Q: What does DFT-PBEsol give for a tantalum substitutional on zinc in copper zinc silicon sulfide [Pmn21] (substituted fraction x = 1/4)?
A: The calculated largest energy gap near the Fermi level is 0.841 eV and the calculated energy gap between occupied and unoccupied states is 0.035 eV.
As measured, undoped Cu2ZnSiS4 (orthorhombic, wurtzite-derived, Pmn21) has a band gap of 3.04 eV.

Task: estimate the DFT-PBEsol result for Mg2PtSn(0001) surface [P63/mmc] (thickness t = 8.4 Å) (remark: doubtful).
Answer: DOS near EF (about ±0.2 eV) 0.349 states/eV per atom

Task: estimate the BLYP result for LaFeIrSi2 [I-4m2] (remark: doubtful: it includes the strain energy of another functional's geometry).
Answer: ΔHf -0.67 eV per atom

Task: estimate the DFT-PBEsol result for neutral fluorine in an interstitial position in BeCu2GeTe4 [I-4] (40 atoms per supercell, pure elements as reference) (remark: doubtful).
Answer: formation energy E_f -2.62 eV

Q: What does DFT-HSE06 give for Sb substituting for Si in MgCu2SiS2Se2 [Fmm2] (1 in 4)?
A: The calculated largest energy gap near the Fermi level is 1.161 eV and the calculated energy gap between occupied and unoccupied states is 0.000 eV.

Task: estimate the DFT-PBEsol result for OsRuTe4 [P2/m].
Answer: speed of sound (shear waves, polycrystal) 2.813 km s⁻¹ and Debye temperature from elastic wave velocities 328.6 K

Q: What does v2-sregTM give for Au substituting for Ir (site 2 of 2) in TiCrIr6 [P-6m2] (1 in 18)?
A: The DOS near EF (about ±0.4 eV) is 0.633 states/eV per atom.

Task: estimate the DFT-r2SCAN result for neutral antisite aluminum on the scandium sublattice in Ag3Al2Sc [P63/mmc] (36 atoms per supercell, pure elements as reference).
Answer: formation energy E_f 1.93 eV

Q: What does DFT-r2SCAN give for the (10-10) surface of La3Pt2NiIn3 [P-62m] (19.7 Å film)?
A: The surface formation energy is 1.17 J/m^2.

Task: estimate the DFT-HSE06 result for AsSr [P-6m2].
Answer: calculated minimum direct band gap 1.386 eV

Task: estimate the DFT-PBEsol result for scheelite-type calcium molybdate(001) surface [I41/a] (thickness t = 11.3 Å).
Answer: electron affinity (EA) 4.08 eV

Q: What does vdW-DF-C09 give for a manganese substitutional on chromium in AlCr4W [F-43m] (substituted fraction x = 1/16) (remark: doubtful: it includes the strain energy of another functional's geometry)?
A: The substitutional energy is -0.18 eV.